Computed values

Within PW91, a TaGe2Sb(11-20) slab [R3m, No. 160] (5.5 Å thick film) is found to have a D(E) averaged from about 0.2 eV below to about 0.2 eV above E_F of 0.604 states/eV per atom.

Within PBE+D3(BJ), a 2D sheet of Sb2SSeTe [R3m, No. 160] (2 monolayers) is found to have a cleavage energy E_cl of 0.42 J/m^2.

Within MS2, a sheet of SnPtS4 [C2/m] (1 layer) (remark: doubtful: it includes the strain energy of another functional's geometry) is found to have a heat of formation of -0.44 eV per atom.

Within PBEsol+D3(BJ), P substituting for S in GeSSe [P3m1] (1 in 9) is found to have a calculated energy gap between occupied and unoccupied states of 0.000 eV.

Within PBEsol, the (11-20) surface of MoP [P-6m2] (6.4 Å film) is found to have a nearest-neighbor distance averaged over all atoms of 2.391 Å, a height difference between the highest and lowest nuclei in the film of 5.059 Å and a minimum nearest-neighbour distance of 2.357 Å.

Within r²SCAN, NiZnS4 [P21/c, No. 14] is found to have an average bond length from Ni to its 6 closest atoms of 2.373 Å.

Within r²SCAN, Nb4TaC2N3 [Pm] is found to have a D(E) averaged from about 0.4 eV below to about 0.4 eV above E_F of 0.441 states/eV per atom.

Within MACE-MPA-0 (machine-learned potential), a PbSb2O6-type CaSb2O6(11-20) slab (5.3 Å thick film) is found to have a surface energy per unit area of 1.19 J/m^2.